{"formula": "monoclinic Zr4NiS8", "sg": "C2/m, #12", "xc": "GGA-PBEsol", "mean atomic volume [Å³ per atom]": 19}
{"formula": "monoclinic ordered FeCoSi0.75Ge0.25", "sg": "Pm, #6", "xc": "HSE", "mean atomic volume [Å³ per atom]": 12}
{"formula": "InAl3PAs3", "sg": "P3m1", "xc": "GGA-PBEsol", "mean atomic volume [Å³ per atom]": 23}
{"formula": "VWPd4", "sg": "P4/mmm", "xc": "r²SCAN", "mean atomic volume [Å³ per atom]": 15}
{"formula": "orthorhombic SrBiCuS2Se", "sg": "Cmcm, #63", "xc": "PET-MAD-S 1.6 (machine-learned potential)", "mean atomic volume [Å³ per atom]": 24}
{"formula": "monoclinic Ru2BiPb3", "sg": "C2/m, #12", "xc": "PET-MAD-S 1.6 (machine-learned potential)", "remark": "doubtful", "mean atomic volume [Å³ per atom]": 26}
{"formula": "triclinic Cu2Au3Sn", "sg": "P1, #1", "xc": "LDA", "remark": "doubtful: the cells may differ in a second way, such as a distortion that only some of them made, so their differences needn't come from the stated change", "mean atomic volume [Å³ per atom]": 16}
{"formula": "hexagonal MgLaAg", "sg": "P-62m, #189", "xc": "GGA-PBEsol", "mean atomic volume [Å³ per atom]": 25}
{"formula": "orthorhombic LuScInF7", "sg": "Immm, #71", "xc": "GGA-PBEsol", "mean atomic volume [Å³ per atom]": 15}
{"formula": "Pb6S2Te3Se", "sg": "C2", "xc": "PET-MAD-S 1.6 (machine-learned potential)", "mean atomic volume [Å³ per atom]": 31}
{"formula": "tetragonal MnCo2Ni", "sg": "P4/mmm, #123", "xc": "BEEF-vdW", "remark": "doubtful", "mean atomic volume [Å³ per atom]": 12}
{"formula": "orthorhombic Zr4Zn2ON", "sg": "Amm2, #38", "xc": "r²SCAN", "mean atomic volume [Å³ per atom]": 16}
{"formula": "tetragonal GeSe2", "sg": "P4_12_12, #92", "xc": "GGA-PBEsol", "mean atomic volume [Å³ per atom]": 26}
{"formula": "tetragonal V4WIr5", "sg": "P4/mmm, #123", "xc": "PET-MAD-S 1.6 (machine-learned potential)", "mean atomic volume [Å³ per atom]": 14}
{"formula": "tetragonal Pt2Ni3Cu", "sg": "P4/mmm, #123", "xc": "HSE", "remark": "doubtful", "mean atomic volume [Å³ per atom]": 13}
{"formula": "In4PAsSb2", "sg": "Amm2", "xc": "WC", "mean atomic volume [Å³ per atom]": 31}
{"formula": "trigonal ordered Hf0.5Ti1.5BiP", "sg": "P3m1, #156", "xc": "GGA-PBEsol", "mean atomic volume [Å³ per atom]": 19}
{"formula": "tetragonal BeZnSi2As4", "sg": "I-4, #82", "xc": "GGA-PBEsol", "mean atomic volume [Å³ per atom]": 20}
{"formula": "rhombohedral Hf2TaSe6", "sg": "R-3, #148", "xc": "r²SCAN+D3(BJ)", "mean atomic volume [Å³ per atom]": 24}
{"formula": "monoclinic HfTi2Ru6Fe3C3", "sg": "C2/m, #12", "xc": "r²SCAN", "mean atomic volume [Å³ per atom]": 12}
{"formula": "tetragonal ScAsS", "sg": "P4/nmm, #129", "xc": "r²SCAN+D3(BJ)-ATM", "mean atomic volume [Å³ per atom]": 18}
{"formula": "monoclinic BaSnS3", "sg": "C2/m, #12", "xc": "MACE-MPA-0 (machine-learned potential)", "mean atomic volume [Å³ per atom]": 30}
{"formula": "monoclinic Zr2Ti3VN8", "sg": "Cm, #8", "xc": "GGA-PBEsol", "mean atomic volume [Å³ per atom]": 10}
{"formula": "tetragonal Cs2GeCl5Br", "sg": "I4mm, #107", "xc": "r²SCAN", "mean atomic volume [Å³ per atom]": 32}
{"formula": "V2CoRu", "sg": "P4/mmm", "xc": "r²SCAN+rVV10", "mean atomic volume [Å³ per atom]": 13}
{"formula": "monoclinic ordered Mg0.5Zn0.5Se0.75Te0.25", "sg": "Cm, #8", "xc": "r²SCAN+D3(BJ)", "mean atomic volume [Å³ per atom]": 26}
{"formula": "monoclinic Al3Ga3S6TeSe2", "sg": "Cm, #8", "xc": "HSE", "mean atomic volume [Å³ per atom]": 24}
{"formula": "ReTe2", "sg": "P-1", "xc": "SevenNet-0+D3(BJ) (machine-learned potential)", "mean atomic volume [Å³ per atom]": 24}
{"formula": "Ti4Ag3AuZn8", "sg": "I4/mmm", "xc": "MACE-MPA-0 (machine-learned potential)", "mean atomic volume [Å³ per atom]": 16}
{"formula": "MgHg2Te3", "sg": "Cmc21", "xc": "r²SCAN", "mean atomic volume [Å³ per atom]": 35}
{"formula": "monoclinic ordered Mg0.2Cd0.8S0.6Te0.1Se0.3", "sg": "Pm, #6", "xc": "HSE", "mean atomic volume [Å³ per atom]": 27}
{"formula": "monoclinic ordered InP0.6As0.4", "sg": "C2, #5", "xc": "SevenNet-l3i5+D3(BJ) (machine-learned potential)", "mean atomic volume [Å³ per atom]": 27}